Computed values

Formula, Space group, Method, Result
YZn₃P₃, P6₃/mmc, r²SCAN, mass per unit volume 4.64 g/cm3; E_compound − E_competing phases -17 meV/atom; E_coh 3.42 eV atom⁻¹
CaBe2P2, P-3m1, r²SCAN+rVV10, Fröhlich polaron coupling constant αe of conduction-band electrons 0.65; Eb of the large electron polaron 33.8 meV; Fröhlich αh 0.44; binding energy of the large hole polaron 22.6 meV; average LO phonon energy 51 meV; zero-frequency permittivity ε(0) used in polaron modelling 14.0
BC₂N, Pmm2, r²SCAN, magnetic moment 0.0 μB/atom
Ba₂TeO₅, P4/mmm, r²SCAN, electron band mass 0.49 mₑ
Zr₄CN₃, Pm-3m, r²SCAN, magnetic moment 0.0 μB/atom
ZrGeTe₄, Cmc2₁, r²SCAN, magnetic moment 0.0 μB/atom
RhIrBeSi, F-43m, PBEsol, "square-wire resistivity ρ (w = 8 nm, T = 300 K) 46.8 micro-ohm cm"
CsRbPb₂Br₆, I-42m, r²SCAN+rVV10, atomic volume 39 Å3/atom